Simulation summary

At the r²SCAN level, SrP2 (space group P21/m) shows an average imaginary part of the interband relative permittivity (800–2500 nm) of 12.

According to r²SCAN, monoclinic Al2 Ge4 Mo3 (space group C2) has an average imaginary part of the interband relative permittivity (800–2500 nm) of 13.

According to r²SCAN, tetragonal Pr1 Sc1 Si1 (space group I4/mmm) has an average imaginary part of the interband relative permittivity (800–2500 nm) of 18.

According to r²SCAN, tetragonal As2 Cu1 Zr1 (space group I4/mmm) has an average imaginary part of the interband relative permittivity (800–2500 nm) of 40.

At the r²SCAN level, monoclinic La3 Sn2 Zn4 (space group C2/m) shows an average imaginary part of the interband relative permittivity (800–2500 nm) of 28.

According to r²SCAN, monoclinic C5 Ni3 Sc4 (space group C2/m) has an average imaginary part of the interband relative permittivity (800–2500 nm) of 29.

According to r²SCAN, Y2Ir5SnSi2 (space group P4/mbm) has an average imaginary part of the interband relative permittivity (800–2500 nm) of 20.

According to r²SCAN, tetragonal Ir5 Mo4 V1 (space group P4/mmm) has an average imaginary part of the interband relative permittivity (800–2500 nm) of 38.

According to r2SCAN+rVV10, orthorhombic As3 Ba2 Cu1 (space group Fmmm) has an average imaginary part of the interband relative permittivity (800–2500 nm) of 15.

According to r2SCAN+rVV10, monoclinic Ge1 S1 Te2 Y4 (space group P2/m) has an average imaginary part of the interband relative permittivity (800–2500 nm) of 7.4.

According to r²SCAN, BaAu2 (space group P6/mmm) has an average imaginary part of the interband relative permittivity (800–2500 nm) of 12.

At the r²SCAN level, tetragonal Cu2 Ge4 Hf1 Zr1 (space group P4mm) shows an average imaginary part of the interband relative permittivity (800–2500 nm) of 29.

According to r2SCAN+rVV10, rhombohedral Ba1 La1 S2 (space group R-3m) has an average imaginary part of the interband relative permittivity (800–2500 nm) of 1.2.

At the r²SCAN level, TiRh4 (space group I4/m) shows an average imaginary part of the interband relative permittivity (800–2500 nm) of 94.

At the r²SCAN level, monoclinic Si4 Ta3 Y2 (space group P21/c) shows an average imaginary part of the interband relative permittivity (800–2500 nm) of 30.

At the r²SCAN level, orthorhombic Ni2 Sc2 Si3 (space group Cmcm) shows an average imaginary part of the interband relative permittivity (800–2500 nm) of 26.